H interstitial in low-density amorphous InGaZnO4 (5.24 g/cm³), 168-atom model no. 4; DD-PBE0 + transition-state theory with r2SCAN prefactors (remark: a learned potential made the glass; the activation energy is too high, to judge by measurements; the highest saddle's energy is only estimated); activation energy for defect diffusion (charge +1, 100–400 °C): 1.21 eV; log10 of the frequency factor D0 for diffusion in cm²/s, charge +1, 100–400 °C: -2.7